Calculated properties

RPBE gives InAl5P6 (space group P3m1) a computed maximum gap around the Fermi energy of 1.472 eV and a computed electronic gap between occupied and empty levels of 1.472 eV.
PBE predicts that the Mn$_2$CoAu(110) surface (space group P4/mmm, tetragonal) (film 8.4 angstroms in thickness) (remark: not the ground state) has a magnetization M of 2.3 μ_B/atom.
PBEsol predicts that Ta3AsP2 (space group Cm) has a cell volume per atom of 16 Å³ per atom.
r2SCAN gives the (001) facet of iron monoboride (FeB) (space group Cmcm, orthorhombic) (film 4.4 angstroms in thickness) a D(E) averaged from about 0.2 eV below to about 0.2 eV above E$_F$ of 0.667 states/eV per atom, a spin polarisation near the Fermi level of -66.17 % and a largest atomic spin magnetic moment of 2.111 μB.
PBE predicts that ZrOTe (space group P2$_1$3, cubic) has a polycrystalline longitudinal sound velocity of 4.806 km/s, a speed of sound (shear waves, polycrystal) of 2.327 km/s and a Debye temperature from elastic constants of 292.7 K.
r2SCAN gives a neutral O vacancy defect (next to 2 W) in tetragonal tungstic oxide (space group P4/ncc, tetragonal) (calculated in a cell of 32 atoms) (remark: doubtful: the cell, or its vacuum, may be too small for this result) an average outward movement of the atoms coordinating the defect site of 0.038 Å and a max. displacement of host atoms of 0.195 Å.
r2SCAN+D3(BJ) gives Na$_5$LiCl$_4$Br$_2$ (space group C2, monoclinic) (remark: doubtful: it includes the strain energy of another functional's geometry) a ΔE$_{mix}$ vs. Immm Li$_3$Cl$_2$Br and Immm Na$_3$Cl$_2$Br of 10.60 meV per atom.
PBEsol predicts that ScInGa$_2$O$_6$ (space group Cm, monoclinic) (remark: doubtful: it includes the strain energy of another functional's geometry) has a formation energy of -2.2 eV atom⁻¹.
HSE06 predicts that a N-for-S substitution in ordered SnS$_{0.5}$Se$_{1.5}$ (space group P3m1, trigonal) (1 out of 4) (remark: doubtful) has a computed maximum gap around the Fermi energy of 0.366 eV.
rev-vdW-DF2 predicts that a S-for-Cl substitution in Fe$_2$AsCl (space group P4mm, tetragonal) (12.5% S doping) has a D(E) averaged from about 0.4 eV below to about 0.4 eV above E$_F$ of 0.594 states/eV per atom, a spin polarisation near the Fermi level of -0.84 %, a total spin magnetic moment of the cell of 34.6 μB and a largest atomic spin magnetic moment of 2.271 μB.
LDA gives the Ta$_3$Ge$_2$Si$_4$(001) surface (space group C222, orthorhombic) (film 20.0 angstroms in thickness) (remark: doubtful: it includes the strain energy of another functional's geometry) an E$_{surf}$ of 2.7 J/m^2.
PBEsol predicts that a P-for-C substitution (4-fold site) in InAl$_3$C$_3$ (space group P-6m2, hexagonal) (1 out of 12) has a lattice parameter a of 3.437 Å, a c-axis length of 9.567 Å, a mean dopant–neighbour distance over the 4 closest atoms of 2.329 Å and a change in average atomic volume of 3.412 %.
PBE+rVV10L gives the orthorhombic platinum monosilicide(010) surface (space group Pnma, orthorhombic) (film 7.2 angstroms in thickness) a work function Φ of 4.9 eV. When PtSi (Pnma) is measured, the work function is 5.4 eV (300 K).
PBE+D3(BJ) gives Hf$_3$ZrS$_4$Se$_4$ (space group P3m1, trigonal) a lattice parameter a of 7.337 Å, a c-axis length of 5.913 Å, a density of 6.451 g/cm^3, a mean NN distance of 2.584 Å and an average interlayer distance d of 5.913 Å.
PW91 predicts that a sheet of CrBr2Cl has a magnetization M of 0.8 μ_B/atom.
rVV10 gives WMo3SeTe7 (space group P3m1) a formation energy of -0.2 eV atom⁻¹.
PBEsol gives the PdNiGe$_2$(010) surface (space group Pmc2$_1$, orthorhombic) (film 6.0 angstroms in thickness) a D(E) averaged from about 0.2 eV below to about 0.2 eV above E$_F$ of 0.515 states/eV per atom.
r2SCAN+D3(BJ) gives I2 Mo1 P2 W1 (space group #26) a cell volume per atom of 22 Å³ per atom.
PBE predicts that the (010) surface of Ga3AlN4 (space group C2/m) (4.5 Å film) has a mean NN distance of 2.043 Å, a distance between the top and bottom atomic planes of the slab of 2.984 Å and a shortest interatomic contact of 1.973 Å.
r2SCAN predicts that a Sb-for-Si substitution (site 3 of 5) in carborundum (SiC) (space group P3m1, trigonal) (1 out of 20) has a computed maximum gap around the Fermi energy of 2.127 eV and a computed electronic gap between occupied and empty levels of 0.000 eV. In experiments on undoped SiC (6H, P63mc), the band gap is 3.03 eV (300 K).
PBEsol predicts that VTaC$_2$ (space group P4/mmm, tetragonal) has a D(E) averaged from about 0.2 eV below to about 0.2 eV above E$_F$ of 0.489 states/eV per atom, a mean Fermi speed of 5.306 10⁵ m/s, an arithmetic mean of the Voigt and Reuss shear moduli of 226.6 GPa, a polycrystalline Young's modulus (Hill) of 552.7 GPa, an elastic stiffness constant C$_{11}$ of 622.6 GPa and an elastic stiffness constant C$_{12}$ of 244.8 GPa.
rSCAN predicts that the cubic lithium sulphide(110) surface (film 8.1 angstroms in thickness) has an E$_{surf}$ of 0.6 J/m^2.
PBEsol predicts that a neutral O vacancy defect in bismuth oxyselenide (Bi$_2$O$_2$Se) (space group I4/mmm, tetragonal) (25-atom cell, chemical potentials of the pure elements) has a defect formation energy of 3.2 eV.
PBE+D3(BJ) predicts that InSbTe$_3$ (space group C2/m, monoclinic) (remark: doubtful) has a D(E) averaged from about 0.2 eV below to about 0.2 eV above E$_F$ of 0.213 states/eV per atom.